DFT results

| Compound | System | Theory | Remark | Length of the shortest cobalt–cobalt bond [Å] | Longest Co–Co bond length [Å] | r(Co_surf–Cl_ads) [Å] | r(Co_surf–Al_ads) [Å] |
|---|---|---|---|---|---|---|---|
| adsorbate-free Co(0001) | surface Co atom (bonded to 9 Co, and to Cl and Al of the adsorbate; level with the adsorbate-free surface's top heavy atom) beside intact adsorbed AlMe2Cl, adsorption density 1.19 nm⁻² | r²SCAN+rVV10 | partly dissociated, with a bond stretched by over 18%; at best metastable, as a reacted form is lower | 2.40 | 2.55 | 2.46 | 2.48 |